tetragonal AgTeOF3 (P42/n) was studied in r²SCAN shifted to the HSE06 gap, where its long-wavelength index of refraction equals 1.81, its electronic part of the relative permittivity (εel) equals 3.28, its optical constant n at 589 nm equals 1.84, its birefringence in the long-wavelength limit equals 0.023, its optical anisotropy Δn (589 nm) equals 0.025 and its Abbe value equals 34.
Within r²SCAN shifted to the HSE06 gap, NaTl3Mo2O8 (P-3m1) is found to have a long-wavelength index of refraction of 2.08, an electronic part of the relative permittivity (εel) of 4.33, an optical constant n at 589 nm of 2.14, a birefringence in the long-wavelength limit of 0.043, an optical anisotropy Δn (589 nm) of 0.045 and an Abbe value of 24.
Within r²SCAN+rVV10 shifted to the HSE06 gap, trigonal CdCaBaCl6 (P-31c) is found to have a long-wavelength index of refraction of 1.69, an electronic part of the relative permittivity (εel) of 2.87, an optical constant n at 589 nm of 1.72, a birefringence in the long-wavelength limit of 0.009, an optical anisotropy Δn (589 nm) of 0.010 and an Abbe value of 42.
monoclinic RbVBP2O9H (P21/c) was studied in r²SCAN+U shifted to the HSE06 gap, where its long-wavelength index of refraction equals 1.61, its electronic part of the relative permittivity (εel) equals 2.59, its optical constant n at 589 nm equals 1.63, its birefringence in the long-wavelength limit equals 0.049, its optical anisotropy Δn (589 nm) equals 0.057 and its Abbe value equals 46.
cubic CaRb2GeBr6 (Fm-3m) was studied in r²SCAN+rVV10 shifted to the HSE06 gap, where its long-wavelength index of refraction equals 1.90, its electronic part of the relative permittivity (εel) equals 3.60, its optical constant n at 589 nm equals 1.97, its Abbe value equals 18, its direct absorption onset at α = 1 μm⁻¹ equals 4.06 eV and its calculated onset energy in excess of the band gap Eg equals 0.01 eV.
CaU(PO4)2 (Pnma) was studied in r²SCAN+U shifted to the HSE06 gap, where its long-wavelength index of refraction equals 1.76, its electronic part of the relative permittivity (εel) equals 3.10, its optical constant n at 589 nm equals 1.78, its birefringence in the long-wavelength limit equals 0.070, its optical anisotropy Δn (589 nm) equals 0.073 and its Abbe value equals 48.
triclinic C14H10N2O4PtS4 (P-1) was studied in r²SCAN+rVV10 shifted to the HSE06 gap, where its long-wavelength index of refraction equals 2.13, its electronic part of the relative permittivity (εel) equals 4.52, its optical constant n at 589 nm equals 2.26, its birefringence in the long-wavelength limit equals 0.865, its optical anisotropy Δn (589 nm) equals 1.093 and its direct absorption onset at α = 1 μm⁻¹ equals 1.74 eV.
CsNbSBr4 (C2) was studied in r²SCAN+rVV10 shifted to the HSE06 gap, where its long-wavelength index of refraction equals 2.14, its electronic part of the relative permittivity (εel) equals 4.58, its optical constant n at 589 nm equals 2.29, its birefringence in the long-wavelength limit equals 0.114, its optical anisotropy Δn (589 nm) equals 0.132 and its Abbe value equals 8.6.
Within r²SCAN shifted to the HSE06 gap+SOC, monoclinic SnBiS2Cl (C2/m) is found to have a long-wavelength index of refraction of 3.50, an electronic part of the relative permittivity (εel) of 12.3, an optical constant n at 589 nm of 3.26, a birefringence in the long-wavelength limit of 0.771, an optical anisotropy Δn (589 nm) of 0.611 and a direct absorption onset at α = 1 μm⁻¹ of 0.97 eV.
monoclinic Co(IO3)2·4H2O (P21/c) was studied in r²SCAN+rVV10 shifted to the HSE06 gap, where its long-wavelength index of refraction equals 1.75, its electronic part of the relative permittivity (εel) equals 3.06, its optical constant n at 589 nm equals 1.78, its birefringence in the long-wavelength limit equals 0.079, its optical anisotropy Δn (589 nm) equals 0.083 and its Abbe value equals 43.
orthorhombic NH4FeMo2O8 (Pnma) was studied in r²SCAN+U shifted to the HSE06 gap, where its long-wavelength index of refraction equals 2.00, its electronic part of the relative permittivity (εel) equals 4.00, its optical constant n at 589 nm equals 2.06, its birefringence in the long-wavelength limit equals 0.027, its optical anisotropy Δn (589 nm) equals 0.026 and its Abbe value equals 21.
tetragonal BiCeNSe2 (P4/nmm) was studied in r²SCAN+rVV10 shifted to the HSE06 gap, where its long-wavelength index of refraction equals 4.22, its electronic part of the relative permittivity (εel) equals 17.8, its optical constant n at 589 nm equals 3.73, its birefringence in the long-wavelength limit equals 1.086, its optical anisotropy Δn (589 nm) equals 0.341 and its direct absorption onset at α = 1 μm⁻¹ equals 1.02 eV.
Within r²SCAN+rVV10 shifted to the HSE06 gap, monoclinic LuKGeS3 (P21/m) is found to have a long-wavelength index of refraction of 2.50, an electronic part of the relative permittivity (εel) of 6.23, an optical constant n at 589 nm of 2.79, a birefringence in the long-wavelength limit of 0.466, an optical anisotropy Δn (589 nm) of 0.919 and a direct absorption onset at α = 1 μm⁻¹ of 1.88 eV.
monoclinic TaAgSrS4 (P21/m) was studied in r²SCAN+rVV10 shifted to the HSE06 gap, where its long-wavelength index of refraction equals 2.44, its electronic part of the relative permittivity (εel) equals 5.95, its optical constant n at 589 nm equals 2.61, its birefringence in the long-wavelength limit equals 0.148, its optical anisotropy Δn (589 nm) equals 0.183 and its Abbe value equals 9.9.
Within r²SCAN shifted to the HSE06 gap, cubic potassium metaantimonate (Fd-3m) is found to have a long-wavelength index of refraction of 1.79, an electronic part of the relative permittivity (εel) of 3.22, an optical constant n at 589 nm of 1.83, an Abbe value of 31, a direct absorption onset at α = 1 μm⁻¹ of 3.89 eV and a calculated onset energy in excess of the band gap Eg of 0.75 eV.
Within r²SCAN+U shifted to the HSE06 gap, Li4CoF7 (Imm2) is found to have a long-wavelength index of refraction of 1.41, an electronic part of the relative permittivity (εel) of 1.99, an optical constant n at 589 nm of 1.43, an Abbe value of 36, a direct absorption onset at α = 1 μm⁻¹ of 4.41 eV and a calculated onset energy in excess of the band gap Eg of 0.26 eV.